We ran r2SCAN on HSE06 geometries on the F–Zn complex ($\mathrm{F_{i}}$–$\mathrm{Zn_{Si}}$) in diamond cubic Si in Fd$\bar{3}$m, No. 227 (charge +1, spin 1, about Cs symmetry, nucleus: Si with 4 Si at 2.34 to 2.36 Å, 3.68 Å from the atom with the most spin) (remark: the ground state is unsure; not fully relaxed; sensitive to the k-mesh) and found that its Voronoi atomic spin population ρ is 0.039 electrons.
We ran HSE06 (relaxed in HSE06) + transition-state theory with r2SCAN prefactors on V_O in a-In-Ga-Zn-O (In:Ga:Zn = 2:1:3) (model 6 (162 atoms/cell)) (remark: a learned potential made the glass; not checked against measurements) and found that its log10 D (cm²/s) at 100 °C, q = +2 is -18.9, its log10 D (cm²/s) at 200 °C, q = +2 is -15.2, its log10 D (cm²/s) at 300 °C, q = +2 is -12.8 and its log10 D (cm²/s) at 400 °C, q = +2 is -11.2.